Calculations on Cr₂Li₄O₇Tc in P1 with r2SCAN+U yield an atomic volume of 9 A^3/atom.

With r²SCAN, we obtain for CrPuS₃ in Pnma a maximum atomic magnetic moment μ_max of 4.76 μ_B, a net magnetization of 0.00 T and an E(lowest non-FM order) − E(FM) of -2 meV per magnetic atom.